First-principles data

electron-impact ion-pair formation from gas-phase AsF3 giving AsF2⁺ and F⁻ was studied in B2GP-PLYP-D3(BJ)//ωB97X-D3(BJ) (remark: not checked against measurements), where its thermochemical threshold at 0 K equals 10.63 eV.
Within transition-state theory on rev-vdW-DF2//r2SCAN+rVV10, the reaction MoO2(acac)2 → MoO(acac)2* + O* (MoO2(acac)2 = bis(acetylacetonato)dioxomolybdenum) at a full inhibitor layer of acetylacetone (enol) (bound by Hacac → C5H7O2* + ½ H2; 3.3 per nm²) on bare molybdenum(110) (lateral cell area 1.54 nm², under 10 Pa of gas) (remark: not checked against measurements; from a constrained structure, not a true saddle; the inhibitors move aside, over an unknown barrier; the top may be a constrained point on the way into the layer; with estimated vibrations) is found to have an Arrhenius activation energy at 250 °C, relative to the adsorbed state of 1.31 eV, a log10[k(250 °C)/s⁻¹] for the adsorbed precursor state reacting of -0.5, a log10 of the backward rate constant (s⁻¹) at 250 °C of 7.7 and a log10 of the forward turnover frequency in s⁻¹ at 250 °C, neglecting the reverse reaction of -8.7.
An interstitial carbon atom (C_i) in scandium trialuminide (Al3Sc) (Pm-3m, cubic) (energetically preferred site, C with 4 Al and 2 Sc neighbors) was studied in DFT-r2SCAN (remark: rough, from a coarse k-mesh), where its Ω_rel equals 8.1 Å³.
The reaction C4H9S* → C4H8 + SH* at a full inhibitor layer of butanethiol (bound by BuSH → C4H9S* + H*; 0.7 per nm²) on dehydrated a-SiO2 (1.4 free OH nm⁻², strained and exposed Si) (simulation cell cross-section 1.45 nm²) was studied in transition-state theory on ωB97M-V//r2SCAN+rVV10 (remark: r2SCAN+rVV10 missed its lab check on layers' densities and losses; one patch of a glass that a learned potential made; the slab has a lower form), where its Arrhenius activation energy Ea,f of the forward step, T = 250 °C equals 2.48 eV, its log10 of the forward reaction rate constant in s⁻¹, T = 250 °C equals -9.5, its log10 of the backward rate constant (s⁻¹) at 250 °C equals -4.1 and its log10(k_des/s⁻¹) of the gaseous product at 250 °C equals 12.9.
Within scalar-relativistic LDA, an isolated pair of neutral Mo and Ta atoms (lowest electronic state found, classical scattering by the repulsive part of the potential, by centre-of-mass energy) (remark: not checked against measurements) is found to have a momentum-transfer cross section at 100 eV of 4.55 Å², a momentum-transfer cross section at 300 eV of 3.14 Å², a momentum-transfer cross section at 1000 eV of 1.88 Å² and a momentum-transfer cross section at 3000 eV of 1.06 Å².
Within ωB97X-D3(BJ), the product complex of the gas-phase reaction Hf(CH3CH(CH3)O)4 + SiH3OH → Hf(CH3CH(CH3)O)3(OSiH3) + CH3CH(CH3)OH (singlet; second reactant: a molecular model of a lone silanol, in its smallest model; surface modeled: silica) is found to have a r(H–O) for the bond made in the reaction of 0.97 angstrom and a H-O Mayer bond order (bond formed by the reaction) of 0.93.
the reaction SiO* → O* + Si* on Ru/Si-terminated CsCl-type RuSi(110) was studied in r2SCAN+rVV10//rev-vdW-DF2 (remark: the same calculation in rev-vdW-DF2 missed its lab check; a pose that displaces a surface atom is lower), where its activation barrier relative to the adsorbed reactant equals 0.90 eV.
Within optB88-vdW//rev-vdW-DF2, bond cleavage in adsorbed MoF4 yielding MoF3* + F* on the Mo/Si termination of tetragonal MoSi2(110) (remark: this method puts whole depositions too far uphill) is found to have a ΔrE for separately adsorbed species of 0.10 eV.
Within DFT-r2SCAN, an O atom (bonded to 1 Ga and 3 Zn; 3.47 Å from the defect) at interstitial H (charge +1; as a hydroxyl; nearest metals Zn at 2.3 Å, Zn at 2.4 Å, Zn at 2.4 Å, Zn at 2.6 Å and Zn at 2.7 Å) in amorphous In-Ga-Zn oxide (In:Ga:Zn = 1:1:4) (remark: such values missed their lab check; a learned potential made the glass; includes a lasting rearrangement of the glass; the sign means little, as η is near 1) is found to have a ¹⁷O quadrupole coupling constant (C_Q) of 2.02 MHz and an asymmetry parameter η of the electric field gradient tensor of 0.90.
Within DFT-PBEsol, the band of the skeletal bend at Si bonded to two C, N and O (mixed with the Hf-O stretch of O bonded to Hf and Si; the higher in wavenumber of 2 such; one mode per cell) at the reacting site after the step O-H* + SiMe2(NMe2)2 → O-SiMe2(NMe2)* + HNMe2 on hydroxylated monoclinic HfO2(-111) slab carrying 2.3 bridging and 2.3 terminal OH groups per square nanometer (supercell cross-section 1.3 nm²) (remark: not checked against measurements; the product may have lower forms; less sure, as it couples to atoms that were held) is found to have a per-cell infrared absorption intensity for light polarized normal to the surface of 26 km/mol.
An O atom (bonded to 3 Ga; 2.97 Å from the defect) at interstitial H (charge -1; as a hydroxyl; nearest metals Ga at 2.5 Å, In at 2.5 Å, Ga at 2.6 Å, Ga at 3.0 Å and Ga at 3.0 Å) in amorphous In-Ga-Zn oxide (In:Ga:Zn = 2:3:1) was studied in LAK on r2SCAN geometries (remark: such values missed their lab check; a learned potential made the glass; it may ionize in a larger cell; metals trap two of the electrons, and in HSE06 such forms are almost never as stable as charge +1), where its ¹⁷O quadrupole coupling constant (C_Q) equals 5.67 MHz.
a 2-atom Ir cluster on Ta(110) (lowest heaped or upright form) was studied in r2SCAN+rVV10, where its shortest intracluster Ir–Ir distance equals 2.34 angstrom, its shortest interatomic distance to Ta in the surface equals 2.48 angstrom, its Q_Bader of the cluster equals -1.38 e, its ms of the cluster (Hirshfeld, net) equals 1.7 μ_B and its E_adh (vs. isolated cluster at its as-adsorbed geometry, positive if bound) equals 7.47 eV.
Within PBEsol + Boltzmann transport with a constant mean free path, CaCu4Al8 (I4/mmm, tetragonal) (r2SCAN-relaxed structure) (remark: not checked against measurements) is found to have a transverse orbital magnetoresistance Δρ/ρ at Bλ = 100 T nm (averaged over three axes) of 3.9 %, a transverse orbital magnetoresistance Δρ/ρ at Bλ = 1000 T nm (averaged over three axes) of 90 %, a longitudinal Lorentz-force magnetoresistance Δρ/ρ0 (three-axis mean, B × mean free path = 100 T nm) of 1.6 % and a longitudinal Lorentz-force magnetoresistance Δρ/ρ0 (three-axis mean, B × mean free path = 1000 T nm) of 20 %.
An In atom (bonded to 5 O and 1 H; to 6 O without the defect; 2.28 Å from the defect) at an O vacancy holding two H (charge +2; as one H on metal and a hydroxyl; the missing O was bonded to 2 In, 1 Ga and 1 Zn; nearest metals Ga at 1.7 Å, Zn at 2.2 Å, In at 2.3 Å, In at 2.3 Å and In at 3.7 Å) in InGaZnO4 (amorphous, quench rate = 270 K/ps) was studied in LAK on r2SCAN geometries (remark: such values missed their lab check, which had only other elements; a learned potential made the glass), where its quadrupole coupling constant C_Q of ¹¹⁵In equals 196 MHz.
The reaction HfCl4 → HfCl3* + Cl* on a-Al2O3 with an OH site density of 7.2 sites/nm² (lateral cell area 1.11 nm², under 10 Pa of gas) was studied in transition-state theory on optB88-vdW//r2SCAN+rVV10 (remark: r2SCAN+rVV10 missed its lab check on sticking probabilities; includes a surface proton's move; one patch of a glass that a learned potential made; other bonds change too; the product can fall back, so it assumes a further step that takes 1 s; the product is barely a minimum; the slab has a lower form), where its log10(r_net / s⁻¹) per site at 150 °C, competing reactions neglected equals -0.6, its log10(r_net / s⁻¹) per site at 250 °C, competing reactions neglected equals -0.5, its log10(r_net / s⁻¹) per site at 350 °C, competing reactions neglected equals -0.4 and its log10(r_net / s⁻¹) per site at 450 °C, competing reactions neglected equals -0.4.
Within LAK on r2SCAN geometries, an O atom (neighbours In at 2.09 Å (which has 4 O), In at 2.19 Å (5 O), In at 2.37 Å (6 O), In at 2.46 Å (6 O); 2.35 Å from the defect) at an O vacancy (charge +1; the missing O was bonded to 4 In; nearest metals In at 2.0 Å, In at 2.2 Å, In at 2.3 Å, In at 2.7 Å and In at 3.4 Å) in In2O3 (amorphous) (remark: not checked against measurements; a learned potential made the glass; it may ionize in a larger cell; this form is never the stable one in HSE06) is found to have an isotropic ¹⁷O hyperfine constant a_iso of -37.4 MHz, a principal ¹⁷O hyperfine coupling constant of smallest magnitude of -28.7 MHz, a ¹⁷O hyperfine coupling Ayy (intermediate-magnitude principal value) of -28.9 MHz and a principal ¹⁷O hyperfine coupling constant of largest magnitude of -54.5 MHz.